{"compound": "Ga₃AlSe₂S₂", "space_group": "No. 156", "system": "neutral vacancy on the aluminum sublattice (V_Al), 32 atoms per supercell", "method": "HISS", "remark": "doubtful", "M_tot per cell [Bohr magnetons]": 1}
{"compound": "Cr₂PdTe₆", "space_group": "No. 162", "system": "two-dimensional crystal, 1-layer slab", "method": "rVV10", "density of states within about 0.2 eV of the Fermi energy [states/eV per atom]": 0.419, "electron spin polarization in an energy window around E_F [%]": 49.31, "largest local magnetic moment (spin contribution) [Bohr magnetons]": 2.805}